First-principles data

* WMoSe4, sheet, +2.4% uniaxial strain along a shortest lattice vector: PBEsol valence band maximum below the vacuum level 5.29 eV
* GeSb2Se4, isolated sheet: LDA (remark: doubtful) valence band maximum below the vacuum level 5.14 eV
* MoTe2, sheet, +3.6% biaxial strain in its plane: r2SCAN valence band maximum below the vacuum level 5.26 eV
* HfSTe, sheet: r2SCAN valence band maximum below the vacuum level 4.92 eV
* HfS2, isolated sheet, uniaxial ΔL/L_0 = +3% along the in-plane direction orthogonal to a shortest lattice vector: HSE06 valence band maximum below the vacuum level 6.89 eV
* PdPtS2Se2, isolated sheet, uniaxially strained by +1% along a shortest lattice vector: PBEsol+SOC (remark: doubtful) valence band maximum below the vacuum level 5.69 eV
* O4PbSn3, isolated sheet: PBE (remark: doubtful) valence band maximum below the vacuum level 5.22 eV
* BaGeO2, isolated sheet: rev-vdW-DF2 valence band maximum below the vacuum level 3.24 eV
* GeSb2Te4, sheet, -1% biaxial strain in its plane: PBEsol (remark: doubtful) valence band maximum below the vacuum level 4.44 eV
* Ba2GeS4Sn, isolated sheet: LDA (remark: doubtful) valence band maximum below the vacuum level 3.08 eV
* W2Mo2S7Se, sheet: HSE06 (remark: doubtful) valence band maximum below the vacuum level 6.05 eV
* Co2Cl3Br3, sheet: HSE06 (remark: doubtful) valence band maximum below the vacuum level 8.01 eV
* Br2NbS2, isolated sheet: HSE06@PBE valence band maximum below the vacuum level 5.98 eV
* Sb3ScSe2Te4, isolated sheet, ε_yy = +4.8%, other strain components zero, y in-plane and ⊥ shortest lattice vector: HSE06 (remark: doubtful) valence band maximum below the vacuum level 5.31 eV
* BiGeSbTe4, isolated sheet: LDA (remark: doubtful) valence band maximum below the vacuum level 5.38 eV
* GeS2Se2Sn, isolated sheet, +1.2% equibiaxial in-plane strain: HSE06 valence band maximum below the vacuum level 6.43 eV
* HfS8Sn3, isolated sheet, +1% equibiaxial in-plane strain: PBE valence band maximum below the vacuum level 6.89 eV
* Cl4PbSn, isolated sheet, cell parameters taken from PbSnBr4: PBEsol valence band maximum below the vacuum level 6.86 eV
* As2Te3, isolated sheet, +1.2% equibiaxial in-plane strain: HSE06@PBE valence band maximum below the vacuum level 5.05 eV
* SeSn, isolated sheet, +0.75% equibiaxial in-plane strain: PBE valence band maximum below the vacuum level 4.34 eV
* TeZn, isolated sheet: PBEsol valence band maximum below the vacuum level 5.09 eV
* Sb2S3, sheet, on the lattice of Sb2Se3: PBE valence band maximum below the vacuum level 5.58 eV
* SSeZr, isolated sheet, cell parameters taken from PtSSe: PBEsol valence band maximum below the vacuum level 5.60 eV
* BrNZr, isolated sheet, -2% equibiaxial in-plane strain: RPBE valence band maximum below the vacuum level 6.20 eV
* HfSSe, isolated sheet, uniaxially strained by +1.6% along a shortest lattice vector: r2SCAN (remark: doubtful) valence band maximum below the vacuum level 5.96 eV
* WTe2, sheet, +1.6% uniaxial strain in its plane, at right angles to a shortest lattice vector: HSE06@PBE valence band maximum below the vacuum level 4.79 eV
* BiSb3Se4Te2, isolated sheet: HSE06@PBE valence band maximum below the vacuum level 5.86 eV
* BrCu, isolated sheet: PBE valence band maximum below the vacuum level 5.14 eV
* WSeTe, sheet: PW91 (remark: doubtful) valence band maximum below the vacuum level 4.61 eV
* SrBrI, sheet: r2SCAN (remark: doubtful) valence band maximum below the vacuum level 7.36 eV
* ordered GaSe0.5S0.5, isolated sheet, +3% equibiaxial in-plane strain: PBE valence band maximum below the vacuum level 5.87 eV
* ordered In0.5Ga0.5Se, isolated sheet: PBEsol (remark: doubtful) valence band maximum below the vacuum level 5.88 eV